Formula & System & Functional & Remark & ⁴⁷Ti isotropic hyperfine coupling constant [MHz] & A_dip(⁴⁷Ti) (A∥ = A_iso + 2A_dip) [MHz] \\
\hline
tetragonal strontium titanium trioxide & chromium atom occupying a titanium lattice site, charge -1, spin 3/2, about C1 symmetry, nucleus: Ti with 6 O at 1.86 to 2.05 Å, 3.84 Å from the atom with the most spin, mean of 3 alike & PBEsol on HSE06 geometries & hardly checked against measurements for such a metal; some of the distortion may be the host's own; its structure isn't quite that of the measured centre & 1.27 & -0.07 \\